Calculated properties

When a vacancy–P defect pair (V_In–P_In) in zinc-blende InP (F-43m) (charge -1, atom: In with 4 P at 2.52 to 2.60 Å, 4.0 Å from the defect) is calculated with r2SCAN, the net Bader charge on In in the ground state is 0.79 e and the defect-induced change in the Bader charge on indium is -0.03 e.
When a C atom (in CHCuO2; bonded to H, 2 O and Cu) of the adsorbed product of the step O-Cu(hfac)* + HCOOH → O-Cu(O2CH)* + Hhfac (earlier: Cu(hfac)2 binds at O-H and loses hfac as Hhfac) on (101) face of alpha-cristobalite SiO₂ carrying 4.9 hydroxyls per square nanometre as single silanols (adsorption density 0.61 nm⁻²) is calculated with r2SCAN on r2SCAN+rVV10 geometries (remark: the product may have lower forms), the C Bader charge (ground state) is 1.65 e.
When a C atom (bonded to 3 F and C; one of 2 alike) of intact adsorbed hexafluoroacetylacetone (enol) on fluorinated wurtzite ZnO(10-10) with 11.9 F per nm² (adsorption density 0.75 nm⁻²) is calculated with PBEsol ΔSCF on r2SCAN+rVV10 geometries (remark: not checked against measurements; the surface is metastable, as it has a lower form; at best metastable, as a reacted form is lower; a bond of the surface opens), the C 1s core-level shift relative to C bonded to 3 F and C in gas-phase Hhfac, averaged over 2 such atoms is -0.11 eV.
We ran HSE06 on r2SCAN geometries on a Ga atom (bonded to 4 O; to 5 O without the defect; 3.67 Å from the defect) at an O vacancy (charge +2; the missing O was bonded to 3 Ga and 1 Zn; nearest metals Zn at 2.3 Å, Ga at 2.4 Å, Ga at 2.5 Å, Ga at 2.6 Å and Ga at 3.2 Å) in amorphous oxide of Ga and Zn in the atomic ratio 5:1 (remark: such values missed their lab check; a learned potential made the glass; includes a lasting rearrangement of the glass) and found that its C_Q(⁷¹Ga) is -16.6 MHz.
We ran HSE06 on a Ti–F defect pair (Ti_Mg–F_O) in B1 MgO (charge +1, spin 1, about C4v symmetry, nucleus: Ti with 5 O at 2.13 to 2.16 Å and 1 F at 2.24 Å, part of the defect and with the most spin) and found that its N↑ − N↓ in the atom's Voronoi cell is 1.683 electrons, its atomic s spin population ρ_s (PAW sphere) is 0.009 electrons, its p-orbital spin population in the atom's PAW sphere is 0.010 electrons and its d-orbital spin population in the atom's PAW sphere is 1.596 electrons.
We ran r2SCAN on InGaZnO₄ (space group R3m) with 6.25% Pb substitution on the Zn sublattice (7.7×10²⁰ cm⁻³) (Ga and Zn ordered into separate layers, periodic C_1h impurity centers in the neutral charge state, lattice vectors from r2SCAN before doping, SOC off) (remark: not checked against measurements) and found that its calculated band gap E_g of the undoped host is 1.746 eV and its calculated gap between occupied and unoccupied bands of the doped supercell at the sampled k-points is 0.919 eV.
We ran transition-state theory on HSE06-D3(BJ)//r2SCAN+rVV10 on the reaction AlMe2* → AlMe* + Me* (further dissociation; following AlMe3 → AlMe2* + Me*; the grafted Al is bonded to two Si of the surface) on bare Si(100)-p(2×2) with buckled dimers (1.18 nm² surface cell) (remark: not checked against measurements) and found that its log10 of the barrier-crossing rate constant (k in s⁻¹) at 100 °C is 6.1, its log10 of the barrier-crossing rate constant (k in s⁻¹) at 200 °C is 7.6, its log10 of the barrier-crossing rate constant (k in s⁻¹) at 300 °C is 8.5 and its log10 of the barrier-crossing rate constant (k in s⁻¹) at 400 °C is 9.1.
We ran r2SCAN on an In atom (bonded to 6 O; to 5 O without the defect; 3.15 Å from the defect) at an O vacancy with one H 3.6 Å away (charge -1; as H on metal; the missing O was bonded to 3 In; the metals nearest to the vacant site are Ga at 1.7 Å, In at 1.7 Å, In at 2.3 Å, In at 3.1 Å and In at 3.1 Å) in amorphous multicomponent oxide with In, Ga and Zn cations in a mole ratio of 3:1:1 (remark: not checked against measurements; a learned potential made the glass; it may ionize in a larger cell; metals trap two of the electrons, and in HSE06 such forms are almost never as stable as charge +1; without the cell's charged background, about 0.2 eV higher per unit of positive charge; with the core hole its sign may differ) and found that its In 1s XPS binding energy shift (initial-state approximation) referenced to the mean of all In sites in the defect-free film is -0.21 eV and its In 1s BE shift (initial state only, same atom, defective minus pristine) is -0.28 eV.
We ran r2SCAN on Hf on Al's site next to interstitial H in alpha-Al2O3 (R-3c) (charge -2) (remark: the vacancy's electrons may be shared out unevenly) and found that its net atomic charge from Bader analysis for one O atom 4.9 Å from the center of the defect is -1.66 e.
When the reaction Sc(Me-amd)2* + H* → Sc(Me-amd)* + HMe-amd* on Sc/Si-terminated ScSi(010) (axes c < a < b) (HMe-amd: N,N'-dimethylacetamidine, Me-amd: N,N'-dimethylacetamidinate) is calculated with optB88-vdW//rev-vdW-DF2 (remark: this method puts whole depositions too far uphill), the energy of reaction with all species adsorbed separately is 2.60 eV.
We ran PBEsol on r2SCAN+rVV10 geometries on a free-standing (001) film of 6 cation layers cut from monoclinic (P21/c) HfO2 (2×1 cell, bare, doped with 1 Zr for Hf per 53 Å² cell, dopants in the outermost cation layer) (remark: the same calculation in r2SCAN+rVV10 missed its lab check) and found that its segregation energy from the film's middle (negative if favorable) is -0.153 eV per Zr.
When the CH₃CH(CH₃)NCHCH₃ adsorbate on a Ni/Si-terminated NiSi(010) slab (bulk axes b < a < c) is calculated with optB88-vdW//rev-vdW-DF2 (remark: the same calculation in rev-vdW-DF2 missed its lab check), the adsorption energy, with more negative values meaning stronger binding is -2.23 eV and the formation energy w.r.t. CH₄(g) + NH₃(g) + H₂(g) is 2.24 eV.
We ran ωB97M-V/SMD//B3LYP-D4 on the third intermediate in the aqueous cleavage of the Si-N bond of Si(OH)3-NHSiH3 (a cluster model of silicon nitride) by F⁻ (4 further explicit waters, etchant at 1 mol/L, associative path; at this point: adduct) and found that its Wiberg bond order between the central Si and the leaving N is 0.33, its central Si atomic charge (IAO) is 1.86 e, its IAO-derived partial atomic charge on the N being displaced is -0.94 e and its Si–F Wiberg index for the newly created bond is 0.50.
When a free-standing Hf₀.₅Zr₀.₅O₂ slab (parent phase: monoclinic P21/c, orientation: (111), cation layers: 6) (Hf and Zr in alternate planes, bare, 2 La on Hf sites and 1 O vacancy per 49 Å² cell, dopants in the second cation layer) is calculated with r2SCAN+rVV10 (remark: not checked against measurements; the k-mesh can miss a band edge), the ionisation potential of the dopant-side surface is 6.43 eV, the far-side ionization potential (IP) is 7.17 eV, the E_EA at the dopant-side face is 2.47 eV, the electron affinity χ on the far side of the film is 3.21 eV and the calculated bandgap energy (counting any surface states) is 4.0 eV.
We ran rev-vdW-DF2 on transfer of H from adsorbed Rh(Me-amd)(CO)₂ to the surface, giving Rh(CH₃NC(CH₃)NCH₂)(CO)₂* and H*, on Rh(111) carrying 7.6 CO per nm² (1.57 nm² cell, Me-amd: N,N'-dimethylacetamidinate) (remark: this method missed its lab check on clean surfaces' barriers) and found that its E_TS − E_IS, with the adsorbed reactant as initial state is 0.45 eV and its difference in gas-referenced transition-state energy between the covered and clean surfaces (covered − clean) is 0.68 eV.
When a loss peak (mostly the wag of CH2 bonded to C and three Ru) in the infrared difference spectrum (after less before, reacting groups only, field normal to the surface, 20 cm-1 line width) of the step Et* + H* → C2H6 (earlier: C2H6 dissociates at a bond to H) on bare Ru(0001) (1.0 nm² cell) is calculated with r2SCAN+rVV10 (remark: not checked against measurements; the product may have lower forms), the infrared (IR) absorption intensity lost per simulation cell, as for one line of the same height is 1.9 km/mol.
When near-interfacial oxygen vacancy in the HfO₂/GaN(0001) system (3.0 Å into the amorphous HfO2 from interface 1, the Ga face, (0001), of GaN against HfO2, total charge +1, reaction: H in the O vacancy → the vacancy + H on a nearby anion) is calculated with r2SCAN + harmonic transition-state theory (remark: one path at one site in one model; the products have a lower arrangement; only H's modes are counted, with one too many at the saddle; no tunnelling; not checked against measurements), the hydrogen/deuterium rate ratio of the back reaction at 125 °C is 1.7 and the hydrogen/deuterium rate ratio of the back reaction at 400 °C is 1.3.
When the reaction AlH(CH3)2* → Al(CH3)2* + H* on Al-terminated RuAl(100) precovered with 1.9 dmbd per nm² (1.61 nm² cell, dmbd: 2,3-dimethylbutadiene) is calculated with r2SCAN+rVV10//rev-vdW-DF2 (remark: the same calculation in rev-vdW-DF2 missed its lab check on clean surfaces' barriers; the clean surface's cell may differ in width), the difference in gas-referenced transition-state energy between the covered and clean surfaces (covered − clean) is 0.26 eV.
We ran r2SCAN-D4//ωB97X-D3(BJ) on the gas-phase dissociative ionization e⁻ + Mo(CO)5(NMe3) → Mo(CO)4(NMe3)⁺ (rearranged) + CO + 2 e⁻ (remark: not checked against measurements) and found that its thermodynamic threshold (T = 0 K) is 8.92 eV.
We ran LAK on r2SCAN geometries on an O atom (bonded to 1 In and 2 Ga; 2.94 Å from the defect) at an O vacancy holding one H (charge +1; as H on metal; the missing O was bonded to 1 In and 2 Ga; nearest metals Ga at 1.6 Å, Ga at 2.0 Å, In at 2.5 Å, Ga at 3.3 Å and Ga at 3.6 Å) in amorphous oxide of In and Ga in the atomic ratio 1:5 (remark: such values missed their lab check; a learned potential made the glass) and found that its C_Q (e²qQ/h) of ¹⁷O is 5.00 MHz.
When gaseous Y(SiH3)Cl2 (name: dichloro(silyl)yttrium) is calculated with G0W0@ωB97X-D3(BJ)//ωB97X-D3(BJ) (remark: not checked against measurements), the BE of occupied level 1 (levels counted from the highest, degeneracies grouped) is 9.0 eV, the BE of occupied level 2 (levels counted from the highest, degeneracies grouped) is 11.9 eV, the BE of occupied level 3 (levels counted from the highest, degeneracies grouped) is 12.0 eV, the BE of occupied level 4 (levels counted from the highest, degeneracies grouped) is 12.0 eV, the BE of occupied level 5 (levels counted from the highest, degeneracies grouped) is 12.1 eV and the BE of occupied level 6 (levels counted from the highest, degeneracies grouped) is 12.5 eV.
When Ti on Zr's site next to a vacancy of O in monoclinic ZrO2 (P21/c) (charge +1, spin 1/2, on the O site with 3 Zr at a mean 2.09 Å, about C1 symmetry, nucleus: O with 1 Ti at 2.12 Å and 3 Zr at 2.14 to 2.25 Å, 2.12 Å from the atom with the most spin) is calculated with DD-PBE0 on HSE06 geometries, the ¹⁷O A_iso is -4.10 MHz, the ¹⁷O dipolar hyperfine coupling T (A∥ = a_iso + 2T) is -2.80 MHz, the nuclear quadrupole coupling constant of ¹⁷O is 0.41 MHz and the N↑ − N↓ in the atom's Voronoi cell is 0.017 electrons.
When a P–Fe defect pair (P_N–Fe_Ga) in alpha-GaN (charge +1, spin 2, about C3v symmetry, nucleus: Ga with 4 N at 1.94 to 1.99 Å, 4.76 Å from the atom with the most spin) is calculated with DD-PBE0 on HSE06 geometries (remark: may be spin-contaminated), the nuclear quadrupole coupling constant (NQCC) of gallium-69 is 11.4 MHz and the N↑ − N↓ in the atom's Voronoi cell is 0.002 electrons.
When *Hf(NH₃)Br₃ → *Hf(NH₃)Br₂ + *Br on the Hf/N-terminated HfN(100) facet is calculated with RPBE//rev-vdW-DF2 (remark: this method puts whole depositions too far uphill), the energy of reaction with all species adsorbed separately is -0.18 eV.